ScNiGe in Pnma, (101) surface / PET-MAD / adsorption energy of intact CH4 from a machine-learned potential, with geometries optimized by the same potential: -0.41 eV / E_ads(dissociated CH4, adjacent fragments, MLIP//MLIP): -1.13 eV
LaIrSn in P-62m, (11-21) surface / PET-MAD / adsorption energy of intact CH4 from a machine-learned potential, with geometries optimized by the same potential: -0.43 eV / E_ads(dissociated CH4, adjacent fragments, MLIP//MLIP): -0.06 eV
DyIrSn in P-62m, (11-21) surface / PET-MAD / adsorption energy of intact CH4 from a machine-learned potential, with geometries optimized by the same potential: -0.36 eV / E_ads(dissociated CH4, adjacent fragments, MLIP//MLIP): -0.35 eV